DFT results

[PBEsol+D3] MgCd2S2Te(11-20) (No. 156), slab thickness = 6.4 Å (remark: doubtful: it includes the strain energy of another functional's geometry): surface energy = 0.59 J/m²
[PET-OMAD-S (machine-learned potential)] Rb2K2BeAs2(11-20) (No. 166), slab thickness = 8.5 Å: surface energy = 0.29 J/m²
[hybrid DFT (HSE06)] ZrP2O7 (Pnnm), (001) surface, 10.9 Å film: surface energy = 1.17 J/m²
[DFT (r2SCAN)] Ca5RhPd4(110) (No. 123), slab thickness = 7.4 Å: surface energy = 0.92 J/m²
[hybrid DFT (HSE06)] MgCd2Sn2Se5(11-20) (No. 160), slab thickness = 6.1 Å (remark: doubtful: it includes the strain energy of another functional's geometry): surface energy = 0.47 J/m²
[hybrid DFT (HSE06)] Ti3CuGa3 (C2/m), (100) surface, 9.8 Å film (remark: doubtful: it includes the strain energy of another functional's geometry): surface energy = 2.24 J/m²
[PET-OMat-S (machine-learned potential)] PtSbSe(100) (No. 31), slab thickness = 10.2 Å: surface energy = 0.60 J/m²
[DFT (r2SCAN)] La5Ga2(100) (No. 72), slab thickness = 7.9 Å: surface energy = 0.95 J/m²
[TM] Ni2ZrGe2(100) (No. 129), slab thickness = 7.6 Å (remark: doubtful: it includes the strain energy of another functional's geometry): surface energy = 1.94 J/m²
[r²SCAN+D3(BJ)-ATM] SrRh2Zn2(100) (No. 139), slab thickness = 8.5 Å: surface energy = 1.37 J/m²
[DFT-PBEsol] Ag8In (I4/mmm), (001) surface, 6.2 Å film: surface energy = 1.05 J/m²
[HSEsol] Zr2TiRuN4 (P21/m), (010) surface, 8.0 Å film (remark: doubtful: it includes the strain energy of another functional's geometry): surface energy = 2.71 J/m²
[hybrid DFT (HSE06)] TiIrO4 (I41md), (110) surface, 4.6 Å film (remark: doubtful: it includes the strain energy of another functional's geometry): surface energy = 1.47 J/m²
[DFT-PBEsol] Mg2PdGa3(10-10) (No. 194), slab thickness = 4.5 Å: surface energy = 0.90 J/m²
[DFT (LDA)] hcp Ba(0001) (No. 194), slab thickness = 14.2 Å: surface energy = 0.41 J/m²
[DFT-PBEsol] Ti2Fe3Sb2(11-20) (No. 160), slab thickness = 4.2 Å: surface energy = 1.87 J/m²
[DFT-PBEsol] Ni2CuAl5(11-20) (No. 160), slab thickness = 6.9 Å: surface energy = 1.44 J/m²
[DFT (r2SCAN)] V5Au(100) (No. 65), slab thickness = 4.4 Å: surface energy = 2.37 J/m²
[DFT (LDA)] VCr3(001) (No. 63), slab thickness = 4.0 Å (remark: doubtful: it includes the strain energy of another functional's geometry): surface energy = 3.43 J/m²
[PET-OMat-S (machine-learned potential)] PbMn2Cl6(11-20) (No. 162), slab thickness = 12.9 Å: surface energy = 0.15 J/m²
[SOGGA] SrMg2Rh (Cmcm), (001) surface, 12.0 Å film: surface energy = 0.87 J/m²
[DFT (r2SCAN)] Pt5Sn(010) (No. 65), slab thickness = 11.9 Å: surface energy = 1.87 J/m²
[HSE12s+SOC] LuPtP(11-20) (No. 187), slab thickness = 10.1 Å (remark: doubtful: it includes the strain energy of another functional's geometry): surface energy = 1.57 J/m²
[SOGGA] Hg4ZnS5(100) (No. 119), slab thickness = 6.1 Å (remark: doubtful: it includes the strain energy of another functional's geometry): surface energy = 0.32 J/m²